First-principles data

Neutral aluminum on the molybdenum site (next to 9 Al and 3 Ni) in Mo2NiAl9 in P1, no. 1 (36-atom supercell, elemental reference states) was studied in HSE06 (remark: doubtful: it includes the strain energy of another functional's geometry), where its energy of formation equals -0.64 eV. The (110) facet of YScPt2 in Fm-3m, no. 225 (thickness t = 9.5 Å) was studied in LDA, where its WF equals 3.54 eV. Within r²SCAN+rVV10, a neutral interstitial helium atom in TaMnGa2 in P4/mmm, no. 123 (32-atom supercell, elemental reference states) is found to have an energy of formation of 3.08 eV. Within SevenNet-l3i5 (machine-learned potential), the (101) facet of BaSr2Sc2O6 in I4/mmm, no. 139 (thickness t = 12.0 Å) is found to have a surface energy γ of 0.60 J/m^2. LaNiGeN in P4/nmm was studied in PBEsol (remark: without LO-TO splitting), where its top zone-centre optical mode equals 605 cm-1. Within PBEsol, a neutral vacancy on the silicon sublattice in FeB-type HfSi (Si-rich case, periodic cell with 32 atoms) is found to have an energy of formation of 2.84 eV. Ca2AlGa7 in C222, no. 21 was studied in MS-PBEl (remark: doubtful: it includes the strain energy of another functional's geometry), where its formation energy per atom equals -0.37 eV atom⁻¹. Within PBEsol, the (110) surface of TiPdZnAl in F-43m (4.4 Å film) is found to have a density of states N(E) averaged over approximately EF ± 0.2 eV of 1.123 states/eV per atom. Cl substituting for P (3-fold site) in Y2Ni12P7 in P-6 (1 in 14) was studied in HSE06, where its density of states N(E) averaged over approximately EF ± 0.4 eV equals 0.375 states/eV per atom. The (110) surface of Li2CaI4 in C2/m (13.0 Å film) was studied in PBEsol, where its calculated electronic band gap equals 3.77 eV. Within r2SCAN, magnesium incorporated on the calcium sublattice in CaTeO4 in P2/c, no. 13 (1 of 8 replaced) is found to have a substitutional energy of 1.47 eV. Within PET-OMAD-S (machine-learned potential), Mg3Hg2Se5 in I-4m2, no. 119 is found to have a formation energy per atom of -0.80 eV atom⁻¹. Within r²SCAN+D3(BJ)-ATM, La2Si2O7 in P43212, no. 96 is found to have an electron effective mass of 2.99 m_e. Within r2SCAN, germanium incorporated on the gallium sublattice in YPdGa2 in Cmcm, no. 63 (1 of 16 replaced) is found to have a density of states N(E) averaged over approximately EF ± 0.4 eV of 0.355 states/eV per atom. Tellurium incorporated on the phosphorus sublattice (site 6 of 6) in InGa2P3 in Pm, no. 6 (1 of 12 replaced) was studied in HSE06 (remark: doubtful: it includes the strain energy of another functional's geometry), where its substitutional energy equals 1.53 eV. Within r2SCAN, a neutral vacancy on the rhodium sublattice in YRuRh2C in P4/mmm, no. 123 (30-atom supercell, elemental reference states) is found to have an energy of formation of 1.02 eV. A neutral vacancy on the lead sublattice (site 1 of 7) in Pb7SSe2Te4 in P1, no. 1 (28-atom supercell, elemental reference states) was studied in LDA, where its energy of formation equals 1.76 eV. The (11-20) facet of LaFe in R-3m, no. 166 (thickness t = 3.9 Å) was studied in PBEsol, where its average nearest-neighbor distance ⟨dNN⟩ equals 2.290 Å, its distance between the top and bottom atomic planes of the slab equals 2.031 Å and its separation of the closest pair of atoms equals 2.087 Å. The (100) facet of TiBi2 in Fddd, no. 70 (thickness t = 8.6 Å) was studied in vdW-DF3-opt1, where its calculated electronic band gap equals 0.00 eV. Within HSE06, a (10-10)-oriented film of Sc6MnAs2 (ca. 12 Å thick, in the ordered crystal's own setting, outermost Sc sites occupied by Hf) is found to have a calculated electronic band gap of 0.00 eV. Within PBEsol, the (110) surface of CsO in Cmce (15.9 Å film) is found to have a surface energy γ of 0.22 J/m^2. Within HSE06, the (010) surface of NiAgIn2 in Imm2 (4.3 Å film) is found to have a calculated electronic band gap of 0.00 eV. Within rMS-RPBEl, zinc incorporated on the silicon sublattice (10-fold site) in W3Si4 in I4/mmm, no. 139 (12.5% Zn substitution) is found to have a density of states N(E) averaged over approximately EF ± 0.4 eV of 0.291 states/eV per atom. Within HSE06, FePt2Ni in I-4m2, no. 119 is found to have a calculated electronic band gap of 0.00 eV.